TASK on r2SCAN geometries predicts that Ge-doped GaAs (F-43m, 8.1×10²⁰ cm⁻³, 3.7% of As sites substituted) (neutral dopants in a periodic supercell, undoped r2SCAN lattice parameters, without SOC) (remark: not checked against measurements) has an Ω_cell × rms hole–dopant matrix element M_kk′ for k and k′ 0.64 Å⁻¹ apart at 0.34 eV from the band edge of 57 eV Å³.

DFT (r2SCAN) predicts that GaN (P63mc) with Mg on 6.25% of the Ga sites (2.7×10²¹ cm⁻³) (periodic array of neutral dopants, at the undoped r2SCAN lattice, no spin-orbit coupling) (remark: the same calculation in HSE06 missed its lab check) has a computed change in E_g on adding as many holes to the undoped host in jellium of 0.066 eV, an increase in the absorption threshold energy on adding the same number of holes to the undoped host in jellium of 0.554 eV, an optical effective mass of the undoped host with the same number of holes in a jellium background of 1.45 m_e and an unscreened ħω_p (undoped host, same hole concentration in jellium) of 1.61 eV.